DFT results

Task: estimate the RPBE//rev-vdW-DF2 result for SiH3Cl(ads) → SiH2Cl(ads) + H(ads) on Si-terminated tetragonal MoSi2(112).
Answer: transition-state level on the energy profile, with the gas-phase reactant as zero 0.48 eV

Task: estimate the RPBE//rev-vdW-DF2 result for H abstraction from SiH4* forming SiH3* and H* on Ru(0001) functionalized with 1.9 acac per nm² (1.59 nm² cell, acac: acetylacetonate).
Answer: transition-state level on the energy profile, with the gas-phase reactant as zero -1.52 eV

Task: estimate the optB88-vdW//rev-vdW-DF2 result for the reaction Si2H6* → 2 SiH3* on Rh(111) precovered with 4.0 Cl per nm² (1.01 nm² cell) (remark: the same calculation in rev-vdW-DF2 missed its lab check on clean surfaces' barriers; the path may rise further; any barrier to entering the layer is left out; only an estimate, as no saddle converged; further bonds break past the saddle).
Answer: transition-state level on the energy profile, with the gas-phase reactant as zero -0.69 eV

Task: estimate the RPBE//rev-vdW-DF2 result for the cleavage of adsorbed SiF2I2 into adsorbed SiFI2 and one F adatom on the Si-terminated (021) face of TiSi2 in the C49 structure (lattice constants ordered a < c < b) (remark: the path may rise further; only an estimate, as no saddle converged).
Answer: transition-state level on the energy profile, with the gas-phase reactant as zero 1.04 eV

Task: estimate the optB88-vdW//rev-vdW-DF2 result for the reaction Mo((CH3)3CN)2(N(CH3)2)2* → Mo((CH3)3CN)2(CH3NCH2)(N(CH3)2)* + H* on Mo(110) precovered with 1.1 (CH3)3CN per nm² (1.75 nm² surface supercell) (remark: the same calculation in rev-vdW-DF2 missed its lab check on clean surfaces' barriers).
Answer: transition-state level on the energy profile, with the gas-phase reactant as zero -3.90 eV and ΔETS relative to the clean surface (gas-phase reference for both) 0.30 eV

Task: estimate the rev-vdW-DF2 result for the reaction Cu(acac)2* → Cu(acac)* + acac* on Al-terminated θ-CuAl2(001) (acac: acetylacetonate) (remark: this method missed its lab check; the saddle has no imaginary mode on a rigid slab; the surface itself rearranges; it probably has a faster way to split).
Answer: transition-state level on the energy profile, with the gas-phase reactant as zero -4.19 eV

Q: What does RPBE//rev-vdW-DF2 give for *HCOOH → *HCOO + *H on Ir(111) predosed with fluorine to 11.6 atoms nm⁻² (1.03 nm² surface supercell) (remark: the barrier may be too high, as the path starts above the reactants' lowest state; any barrier to entering the layer is left out)?
A: The transition-state level on the energy profile, with the gas-phase reactant as zero is 0.45 eV.

Task: estimate the r2SCAN+rVV10//rev-vdW-DF2 result for the reaction CH3NH2* → CH3* + NH2* on Si-terminated NbSi2(10-12) (remark: the same calculation in rev-vdW-DF2 missed its lab check).
Answer: transition-state level on the energy profile, with the gas-phase reactant as zero 0.43 eV